compound, symmetry, method, bulk modulus K [GPa]
rhombohedral Pd₂Pt₅Hg₂Bi₄Te₂, R3̄m, r2SCAN, 104
monoclinic Hf₂Zr₂TiC₃N₂, Cm, r2SCAN, 252
Ni11V8O32, P-1, r2SCAN+U, 128
tetragonal ordered Mg₀.₅Cd₀.₅Te₀.₅S₀.₅, I4/mmm, r2SCAN, 24